[r2SCAN+rVV10] NH4Mo6S12·3NH3 (space group #7): heat of formation = -0.67 eV/atom
[r2SCAN+rVV10] γ-copper monobromide (space group #216): heat of formation = -0.30 eV/atom [lab value: formation enthalpy -104.6 kJ/mol, or -0.5421 eV/atom (sphalerite)]
[r2SCAN+rVV10] Ca3MoO6 (space group #148): electron DOS mass = 4.85 m_0, hole density-of-states effective mass = 14.37 m_0, minimum energy separation to the next conduction band for states near the CBM = 0.09 eV, m*_e along the lightest axis = 2.25 m_0, electron effective mass in the heaviest direction = 2.79 m_0, splitting between the spin-up and spin-down conduction band minima = 0.00 eV
[HSE06] W7Sb4Se14 (space group #147): calculated electronic band gap = 0.94 eV
[r2SCAN+U] Ca11Co8PdGe12O48 (space group #5): heat of formation = -2.18 eV/atom
[DD-r2SCANH with spin-orbit coupling] Nb3MoTe6OF23 (space group #1): bandgap difference (lowest direct − fundamental, DD-r2SCANH) = 0.00 eV
[r²SCAN] FeNiGe (space group #216): heat of formation = -0.08 eV/atom
[r²SCAN] Pd2AuPb (space group P4/mmm), (111) surface, slab: large: r2SCAN-calculated hydrogen adsorption energy ΔE_H = -0.20 eV, r2SCAN-calculated sulfur adsorption energy ΔE_S = -0.90 eV, r2SCAN adsorption energy of H relative to that of S = 0.70 eV
[r²SCAN] TiTa(PO4)3 (space group #148), Ag_i (remark: may include the filling of a band): interstitial silver binding energy = -1.33 eV
[r2SCAN+U+rVV10] PbBiMn2AlO8 (space group #8): heat of formation = -1.97 eV/atom
[r²SCAN] Ag3Al2V3O12 (space group #230): bulk modulus K = 123 GPa
[r²SCAN] Fe5Ge2B (space group #140) (remark: the magnetic order is undecided): magnetic moment per atom = 1.39 μB/atom
[GGA-PBEsol] CsMgMnSbO6 (space group #2): bulk modulus K = 76 GPa
[r2SCAN+U] La24Cu7MnO48 (space group C2/m): volumetric mass density = 6.41 g/cc, formation energy with respect to competing phases = 19 meV atom⁻¹
[r2SCAN+U] Na3MoO5 (space group P42/ncm): volumetric mass density = 2.97 g/cc, formation energy with respect to competing phases = 113 meV atom⁻¹
[r2SCANh] GdIn31O48 (space group R-3) (remark: the magnetic order is undecided): magnetic moment per atom = 0.09 μB/atom
[a learned potential, on a structure that the potential relaxed and DFT didn't] TiVGe (space group #129): MLIP-relaxed volume (no DFT relaxation) = 15.02 A^3/atom, E_f (MLIP energy and geometry, not DFT-relaxed) = -0.578 eV/atom, MLIP energy above competing phases (MLIP-relaxed structure, no DFT relaxation) = -8 meV atom⁻¹
[the study of doping limits (r2SCAN+rVV10, against HSE06's band edges)] TlSe-type thallium indium sulfide: p-type doping limit above the VBM = -0.43 eV, n-type doping limit below the CBM = 0.13 eV
[r2SCAN+rVV10] Sr3TeS2 (space group #164): volume = 30.2 A^3/atom
[r²SCAN] Co7Ge2 (space group P-3m1), (01-13) surface: r2SCAN-calculated fluorine adsorption energy ΔE_F = -0.66 eV
[r2SCAN+U+rVV10] BiCu2O3 (space group #11), (001) surface: ionization potential (IP) = 4.52 eV
[derived from a search for surface states (r2SCAN)] MgAl3GeAsTe2 (space group #4): semilocal E_g(surface)/E_g(bulk) = 88 %
[r²SCAN] Bi2Ge2O7 (space group #227): calculated electronic band gap = 2.91 eV
[r²SCAN] BaCaBe4N4 (space group #125): volumetric mass density = 3.77 g/cc, formation energy with respect to competing phases = -3 meV atom⁻¹, cohesion energy = 5.06 eV/atom